Computed values

Crystal; Symmetry; Case; Functional; Result
manganese ditelluride; Cmce, no. 64; +0.8% isotropic strain within the (001) plane; PBEsol+DMFT; "largest lasting moment of a d shell in the paramagnet 3.081 μB; largest instantaneous moment of a d shell 3.317 μB"
FeMoB2; Amm2, no. 38; -; PBEsol+DMFT; "largest lasting moment of a d shell in the paramagnet 1.244 μB; largest instantaneous moment of a d shell 2.046 μB; mass enhancement of the quasiparticles 2.817"
Mn2FeIn3; P4/mmm, no. 123; -; PBEsol+DMFT; "largest lasting moment of a d shell in the paramagnet 3.158 μB; largest instantaneous moment of a d shell 3.380 μB"
Co5Ru2; C2/m, no. 12; -; PBEsol+DMFT; "largest lasting moment of a d shell in the paramagnet 0.476 μB; largest instantaneous moment of a d shell 1.552 μB; mass enhancement of the quasiparticles 1.646"
Ba3FeTa2O9; P-3m1, no. 164; -; PBEsol+DMFT; "largest lasting moment of a d shell in the paramagnet 3.839 μB; largest instantaneous moment of a d shell 3.865 μB"
ScFeC2; Amm2, no. 38; -; PBEsol+DMFT; "largest lasting moment of a d shell in the paramagnet 0.505 μB; largest instantaneous moment of a d shell 1.780 μB; mass enhancement of the quasiparticles 1.508"
Mo2InGaO8; Imm2, no. 44; under 2.5 GPa pressure; PBEsol+DMFT; "largest lasting moment of a d shell in the paramagnet 1.358 μB; largest instantaneous moment of a d shell 1.951 μB"
Co3PdNi4; Cm, no. 8; -; PBEsol+DMFT; "largest lasting moment of a d shell in the paramagnet 1.205 μB; largest instantaneous moment of a d shell 1.741 μB; mass enhancement of the quasiparticles 2.727"
MnRuRhGa; R3m; -; PBEsol+DMFT; "largest lasting moment of a d shell in the paramagnet 3.355 μB; largest instantaneous moment of a d shell 3.571 μB"
Fe2Co5Ni; I4/mmm; -; PBEsol+DMFT; "largest lasting moment of a d shell in the paramagnet 1.908 μB; largest instantaneous moment of a d shell 2.417 μB"
Ti3VS3Se5; P3m1, no. 156; cell parameters taken from Mo3VS3Se5; PBEsol+DMFT; "largest lasting moment of a d shell in the paramagnet 0.538 μB; largest instantaneous moment of a d shell 1.849 μB; mass enhancement of the quasiparticles 1.333"
CaMnPH; P63mc, no. 186; cell parameters taken from CaZnPH; PBEsol+DMFT; "largest lasting moment of a d shell in the paramagnet 3.637 μB; largest instantaneous moment of a d shell 3.769 μB"
Mg2Zr2PdPtIn2; P-4m2, no. 115; -; PBEsol+DMFT; "largest lasting moment of a d shell in the paramagnet 0.000 μB; largest instantaneous moment of a d shell 0.706 μB; mass enhancement of the quasiparticles 1.004"
BaRh3Zn2; P6/mmm, no. 191; biaxially strained by -3.6% in the (0001) plane, cell otherwise fixed; PBEsol+DMFT; "largest lasting moment of a d shell in the paramagnet 0.131 μB; largest instantaneous moment of a d shell 1.086 μB; mass enhancement of the quasiparticles 1.253"
Sc2NiAg; P4/mmm, no. 123; -; PBEsol+DMFT; "largest lasting moment of a d shell in the paramagnet 0.069 μB; largest instantaneous moment of a d shell 1.024 μB; mass enhancement of the quasiparticles 1.082"
MoIr2Co; Ama2, no. 40; uniaxial [100] strain of +2%; PBEsol+DMFT; "largest lasting moment of a d shell in the paramagnet 0.401 μB; largest instantaneous moment of a d shell 1.769 μB; mass enhancement of the quasiparticles 1.398"
Mn2B2Sn; Cmmm, no. 65; -; PBEsol+DMFT; "largest lasting moment of a d shell in the paramagnet 0.658 μB; largest instantaneous moment of a d shell 1.996 μB; mass enhancement of the quasiparticles 1.793"
Fe3NiSi4; R3, no. 146; -; PBEsol+DMFT; "largest lasting moment of a d shell in the paramagnet 0.398 μB; largest instantaneous moment of a d shell 1.644 μB; mass enhancement of the quasiparticles 1.519"
HfNb2N; P4/nmm, no. 129; -; PBEsol+DMFT; "largest lasting moment of a d shell in the paramagnet 0.167 μB; largest instantaneous moment of a d shell 1.736 μB; mass enhancement of the quasiparticles 1.105"
Ba2NiPtO6; P3m1, no. 156; -; PBEsol+DMFT; "largest lasting moment of a d shell in the paramagnet 0.000 μB; largest instantaneous moment of a d shell 1.190 μB"
CoPd2Zn; P4mm, no. 99; -; PBEsol+DMFT; "largest lasting moment of a d shell in the paramagnet 1.527 μB; largest instantaneous moment of a d shell 1.798 μB; mass enhancement of the quasiparticles 6.652"
Ba2Fe2O7; Fd-3m; -; PBEsol+DMFT; "largest lasting moment of a d shell in the paramagnet 3.119 μB; largest instantaneous moment of a d shell 3.365 μB"
Fe2Pd3Ni3; Pm, no. 6; +0.75% isotropic strain within the (001) plane; PBEsol+DMFT; "largest lasting moment of a d shell in the paramagnet 2.559 μB; largest instantaneous moment of a d shell 2.791 μB"
HfMnIrRh; F-43m, no. 216; -; PBEsol+DMFT; "largest lasting moment of a d shell in the paramagnet 4.012 μB; largest instantaneous moment of a d shell 4.105 μB"
epsilon-Ti2N; P42/mnm; -; PBEsol+DMFT; "largest lasting moment of a d shell in the paramagnet 0.112 μB; largest instantaneous moment of a d shell 1.562 μB; mass enhancement of the quasiparticles 1.185"
FePdN2; I-42d, no. 122; -; PBEsol+DMFT; "largest lasting moment of a d shell in the paramagnet 0.323 μB; largest instantaneous moment of a d shell 1.899 μB; mass enhancement of the quasiparticles 1.266"
FeNiP; P-62m, no. 189; -; PBEsol+DMFT; "largest lasting moment of a d shell in the paramagnet 0.983 μB; largest instantaneous moment of a d shell 1.934 μB; mass enhancement of the quasiparticles 2.438"
Mn3FeAl4; P4/mmm, no. 123; uniaxial [001] strain of -1.5%; PBEsol+DMFT; "largest lasting moment of a d shell in the paramagnet 2.109 μB; largest instantaneous moment of a d shell 2.649 μB"
TaCo3; Pmmn, no. 59; -; PBEsol+DMFT; "largest lasting moment of a d shell in the paramagnet 0.434 μB; largest instantaneous moment of a d shell 1.502 μB; mass enhancement of the quasiparticles 1.663"
AgCo4Ni3; P3m1, no. 156; -; PBEsol+DMFT; "largest lasting moment of a d shell in the paramagnet 0.878 μB; largest instantaneous moment of a d shell 1.649 μB; mass enhancement of the quasiparticles 2.245"
Ba2CuO2ClBr; I4mm, no. 107; -; PBEsol+DMFT; "largest lasting moment of a d shell in the paramagnet 0.833 μB; largest instantaneous moment of a d shell 0.931 μB"
Fe2Pb; P-3m1; -; PBEsol+DMFT; "largest lasting moment of a d shell in the paramagnet 2.500 μB; largest instantaneous moment of a d shell 2.694 μB; mass enhancement of the quasiparticles 3.744"